1. bare Ru(0001), reaction Ti(NMe2)4 → C8H23N4Ti* + H* (by C-H scission; Ti(NMe2)4 = tetrakis(dimethylamido)titanium) at a full inhibitor layer of aniline (bound by aniline → C6H6N* + ½ H2; 1.9 per nm²), less one molecule per cell,, 1.57 nm² cell: r²SCAN+rVV10 partial charge of the reacting Ru atom at the transition state from Bader analysis 0.04 e, partial charge of the reacting C atom at the transition state from Bader analysis 0.22 e, partial charge of the reacting H atom at the transition state from Bader analysis -0.03 e